formula	system	functional	remark	result
N in place of O near the interface of amorphous SiO₂ atop amorphous InGaZnO₄ in model 2	1.5 Å into the amorphous InGaZnO4 from interface 1	HISS	one site in one model; the defect moves or rebonds away from this site; an unsure charge correction; the same calculation in HSE06 missed its lab check	thermodynamic transition level ε(+4/+1) relative to the valence band maximum of amorphous InGaZnO₄ 2.37 eV; thermodynamic transition level ε(+4/0) relative to the valence band maximum of amorphous InGaZnO₄ 2.40 eV
N on O's site near the interface of amorphous Al2O3 on amorphous InGaZnO4	1.8 Å into the amorphous InGaZnO4 from interface 2, at a site bonded to 2 In + 2 Zn	HISS	one site in one model; a metastable level in HSE06; the same calculation in HSE06 missed its lab check	thermodynamic transition level ε(+1/0) relative to the valence band maximum of amorphous InGaZnO₄ 1.94 eV; thermodynamic transition level ε(0/-1) relative to the valence band maximum of amorphous InGaZnO₄ 2.28 eV